{"compound": "Pt6SnTe", "space_group": "I4mm, No. 107", "method": "r2SCAN", "ρ_calc [g/cm3]": 16.80, "cohesion energy [eV/atom]": 5.14, "density of states at the Fermi level [per eV per atom]": 0.544}
{"compound": "NaTaN2", "space_group": "Fd-3m, No. 227", "method": "r2SCAN", "ρ_calc [g/cm3]": 8.44, "E_hull (compound itself excluded from the hull) [meV per atom]": 65, "cohesion energy [eV/atom]": 5.70}
{"compound": "Mg6AgGa3", "space_group": "P21/m, No. 11", "method": "r2SCAN", "ρ_calc [g/cm3]": 4.04, "E_hull (compound itself excluded from the hull) [meV per atom]": 44, "cohesion energy [eV/atom]": 2.29, "density of states at the Fermi level [per eV per atom]": 0.33}
{"compound": "MgAl2GeO6", "space_group": "R3, No. 146", "method": "r2SCAN", "ρ_calc [g/cm3]": 4.55, "cohesion energy [eV/atom]": 5.78}
{"compound": "AgCu3O4", "space_group": "P2/m, No. 10", "method": "r2SCAN", "ρ_calc [g/cm3]": 6.42, "E_hull (compound itself excluded from the hull) [meV per atom]": 25, "cohesion energy [eV/atom]": 3.86, "density of states at the Fermi level [per eV per atom]": 0.25}
{"compound": "Lu7ScHf6N14", "space_group": "R-3", "method": "r2SCAN", "ρ_calc [g/cm3]": 12.25, "E_hull (compound itself excluded from the hull) [meV per atom]": 5, "cohesion energy [eV/atom]": 7.03}
{"compound": "CsAg4Cd5", "space_group": "P4/nmm, No. 129", "method": "r2SCAN+rVV10", "ρ_calc [g/cm3]": 7.43, "E_hull (compound itself excluded from the hull) [meV per atom]": 52, "cohesion energy [eV/atom]": 2.03, "density of states at the Fermi level [per eV per atom]": 0.38}
{"compound": "BiHf7Si7BO32", "space_group": "Pmm2, No. 25", "method": "r2SCAN+rVV10", "ρ_calc [g/cm3]": 7.09, "E_hull (compound itself excluded from the hull) [meV per atom]": 41, "cohesion energy [eV/atom]": 7.00}
{"compound": "Cu3Be8Zn", "space_group": "R3m, No. 160", "method": "r2SCAN", "ρ_calc [g/cm3]": 5.02, "E_hull (compound itself excluded from the hull) [meV per atom]": -11, "cohesion energy [eV/atom]": 3.76, "density of states at the Fermi level [per eV per atom]": 0.11}
{"compound": "PbPt4Te3", "space_group": "Pm, No. 6", "method": "r2SCAN-L", "ρ_calc [g/cm3]": 11.70, "density of states at the Fermi level [per eV per atom]": 0.50}
{"compound": "La4Sc4PS10Cl", "space_group": "P1, No. 1", "method": "r2SCAN", "ρ_calc [g/cm3]": 4.03, "E_hull (compound itself excluded from the hull) [meV per atom]": 50, "cohesion energy [eV/atom]": 5.62}
{"compound": "chalcopyrite-ordered InGaAs2", "method": "r2SCAN", "ρ_calc [g/cm3]": 5.45, "E_hull (compound itself excluded from the hull) [meV per atom]": 9, "cohesion energy [eV/atom]": 3.16}
{"compound": "NH4Mo6S12·3NH3", "space_group": "Pm, No. 6", "method": "r2SCAN+rVV10", "ρ_calc [g/cm3]": 3.43, "E_hull (compound itself excluded from the hull) [meV per atom]": 6, "cohesion energy [eV/atom]": 4.17, "density of states at the Fermi level [per eV per atom]": 0.16}
{"compound": "CoNi8Cu6", "space_group": "I4/m, No. 87", "method": "r2SCAN", "ρ_calc [g/cm3]": 9.25, "E_hull (compound itself excluded from the hull) [meV per atom]": 56, "cohesion energy [eV/atom]": 4.30, "density of states at the Fermi level [per eV per atom]": 0.91}
{"compound": "CsLuHf2O6", "space_group": "Pmm2", "method": "r2SCAN", "ρ_calc [g/cm3]": 6.32, "E_hull (compound itself excluded from the hull) [meV per atom]": 101, "cohesion energy [eV/atom]": 6.87}
{"compound": "moganite (silica)", "space_group": "C2/c, No. 15", "method": "r2SCAN", "ρ_calc [g/cm3]": 2.63, "E_hull (compound itself excluded from the hull) [meV per atom]": -388, "cohesion energy [eV/atom]": 6.47, "experiment": "SiO2 (low moganite, C2/c): density 2.62 g/cm³ (298 K, crystallographic); SiO2 (phase not stated): cohesive energy 1857 kJ/mol (atomisation enthalpy)"}